First-principles data

1. Rb2GeTe2S (#12): r2SCAN+rVV10 V/N 37.3 Å3/atom
2. Ba2BiMgO6 (Fm-3m): DFT-r2SCAN V/N 14.5 Å3/atom